ZnGaAlTe$_4$ [I$\bar{4}$] by r2SCAN+rVV10 and r2SCAN → polaron mass for holes 0.65 mₑ
SrFe2Rh3 [P6/mmm] by r2SCAN+SOC → Sr orbital moment for magnetization along the c axis -0.003 μ_B, Fe orbital moment for magnetization along the c axis 0.052 μ_B, Rh orbital moment for magnetization along the c axis 0.044 μ_B, m$_L$(Sr) with spins along the a direction -0.001 μ_B, m$_L$(Fe) with spins along the a direction 0.057 μ_B, m$_L$(Rh) with spins along the a direction 0.038 μ_B
Ni$_2$Pd$_3$Zn [Cmmm] by DFT-r2SCAN → zz component of the Zn electric-field-gradient tensor in its principal axis system -0.31 ×10²¹ V/m², asymmetry parameter η of the Zn EFG tensor 0.77, magnitude of e²qQ/h at the Zn site 0.924 MHz, highest nuclear quadrupole resonance frequency of zinc 0.254 MHz
TeSe$_2$ [P2$_1$], for T = 300 K by r2SCAN+rVV10 → median speed of heat-carrying phonons 1.4 km s⁻¹
Ni$_4$RhPt [P4/mmm] by r2SCAN+SOC → magnetocrystalline anisotropy K 0.92 MJ/m³, E$_{MCA}$ 0.083 meV per magnetic atom, anisotropy field B$_a$ 3.2 T, magnetic hardness parameter κ 1.49, theoretical limit of the magnetic energy product (BH)_max 104 kJ/m³
ordered Sr$_{1.25}$Ca$_{0.75}$Si [Pm] by DFT-r2SCAN → polaron mass for holes 1.0 mₑ
CdGa$_4$Sb$_4$S [R3m] by r2SCAN+rVV10 → √⟨u_c²⟩ of Cd at 298 K 0.116 Å, 298 K rms displacement ⟨u_⊥c²⟩^(1/2) of cadmium atoms 0.135 Å, √⟨u_c²⟩ of Ga at 298 K 0.112 Å, 298 K rms displacement ⟨u_⊥c²⟩^(1/2) of gallium atoms 0.112 Å, √⟨u_c²⟩ of Sb at 298 K 0.103 Å, 298 K rms displacement ⟨u_⊥c²⟩^(1/2) of antimony atoms 0.106 Å
MgS$_2$O$_7$ [P$\bar{1}$], for T = 300 K by DFT-r2SCAN → Γ$_{4ph}$ as a percentage of Γ$_{total}$ for heat-carrying phonons 10, percentage of lattice thermal conductivity from wave-like tunnelling 9
Ag2HgSiTe3Se [Cm] by r2SCAN+rVV10 → rms displacement u$_{rms}$ of Si along [100] at T = 298 K 0.126 Å, rms displacement u$_{rms}$ of Si along [010] at T = 298 K 0.116 Å, √⟨u_c²⟩ of Si at 298 K 0.117 Å, rms displacement u$_{rms}$ of Te along [100] at T = 298 K 0.152 Å, rms displacement u$_{rms}$ of Te along [010] at T = 298 K 0.148 Å, √⟨u_c²⟩ of Te at 298 K 0.143 Å
SiO$_2$(100) [I$\bar{4}$2d] covered by face-centered cubic Rh(111) by r2SCAN+rVV10 → interface dipole -0.57 eV
Co(0001) on TiO2(110) (rutile structure) by r2SCAN+rVV10 (remark: this method failed a lab check: a work of adhesion's change between two substrates) → W$_{sep}$ 1.14 J/m², interfacial work of adhesion (bounded above by 2γ of the metal) 1.14 J/m², Young's contact angle 124 deg
YMnC2 [P63/mmc] by r2SCAN+SOC → Mn orbital moment for magnetization along the c axis 0.000 μ_B, C orbital moment for magnetization along the c axis -0.002 μ_B, m$_L$(Mn) with spins along the a direction 0.006 μ_B, m$_L$(C) with spins along the a direction -0.001 μ_B
bixbyite La$_2$O$_3$, calcium atom occupying a lanthanum lattice site (Ca$_{La}$), 24d (0.28, 0, 0.25), at the defect's most favourable chemical potentials by r2SCAN with HSE06 band edges (remark: further charges may be stable) → defect formation energy at the valence band maximum (q = +1) 0.77 eV
Sb$_2$Te$_3$ [C2/m] by HSE06+SOC → intrinsic S(600 K) along the σ$_{max}$ axis -5 μV/K, intrinsic S(900 K) along the σ$_{max}$ axis -24 μV/K, undoped Seebeck coefficient along the second-best conducting direction at 600 K 13 μV/K
ZrAuZnGa [Pmmm] by DFT-r2SCAN → zz component of the Au electric-field-gradient tensor in its principal axis system 12.8 ×10²¹ V/m², asymmetry parameter η of the Au EFG tensor 0.44
Cs$_3$BiF$_7$ [Cm] by DFT-r2SCAN → DOS effective mass m$_d$* of the conduction band 6.3 mₑ, effective density of states for electrons at room temperature 4e+20 per cm³, energy offset of the next same-spin conduction band 4.91 eV, m$_h$* 14 mₑ, valence-band density-of-states effective mass 13 mₑ, effective density of states in the valence band at room temperature 1.2e+21 per cm³